We ran PBEsol on Mg-doped, O-deficient tetragonal Hf$_{0.5}$Zr$_{0.5}$O$_2$ (P42/nmc) with Mg on 6.25% of cation sites and compensating vacancies on 3.12% of O sites (epitaxial constraint: polar phase (111), biaxial strain +2%, orientation of lowest energy for this phase, 1 SQS, Hf$_{15}$Zr$_{15}$Mg$_2$O$_{62}$) (remark: the same calculation in r2SCAN+rVV10 missed its lab check; the tetragonal cell is distorted, and is tetragonal only on average) and found that its direction-averaged clamped-strain static permittivity is 29.6, its clamped static out-of-plane κ for a fourfold axis about 55° to the film normal is 25.0, its smallest principal static relative permittivity, strain-clamped is 21.7, its intermediate principal clamped static permittivity ε^S is 31.1 and its maximum principal static dielectric constant, strain-clamped is 36.1.
We ran LDA on Bi-doped anatase TiO$_2$ with 2 Bi substituting for Ti and 1 oxygen vacancy per 12 formula units (space group P1, lowest-energy configuration sampled, fully relaxed at zero pressure, a ≤ b in the parent anatase frame, single domain, strain held fixed, 0 K) (remark: the same calculation in r2SCAN+rVV10 missed its lab check; the anatase cell is partly reconstructed) and found that its ⟨ε$_s$⟩ is 27.2, its a-axis static dielectric constant is 27.5, its static κ along the b axis is 29.6 and its static dielectric tensor component ε$_{cc}$ is 24.6.
We ran r2SCAN+rVV10 with PBEsol's Born charges and ε∞ on a periodic (001) heterostructure of rutile-structured TiO$_2$ and GeO$_2$ (alternating 2 and 2 cation planes, relaxed to zero stress, space group P$\bar{4}$21m, ideal rutile axes with a ≤ b, single-domain response at constant strain and 0 K) (remark: this method missed its lab check; undoped rutile TiO2 comes out much too soft) and found that its ⟨ε$_s$⟩ is 88.7, its out-of-plane static dielectric constant is 28.6, its a-axis static dielectric constant is 119, its static κ along the b axis is 119 and its static dielectric tensor component ε$_{cc}$ is 28.6.
When vacancy-compensated Sc-doped Pca2₁ Hf$_{0.5}$Zr$_{0.5}$O$_2$, Sc on 6.25% of cation sites and vacancies on 1.56% of O sites ((001) film, -1% epitaxial strain, one Hf$_{15}$Zr$_{15}$Sc$_2$O$_{63}$ SQS supercell) is calculated with r2SCAN+rVV10 (remark: not checked against measurements), the direction-averaged clamped-strain static permittivity is 21.9, the film k value (static, out-of-plane, fixed strain) is 23.9, the tr(ε$_∞$)/3 is 4.85, the long-axis (a) static dielectric constant, strain-clamped is 19.1, the ε$_b$ at fixed strain (static) is 22.7 and the ε$_{cc}$(0) at fixed strain, c being the polar axis is 23.9.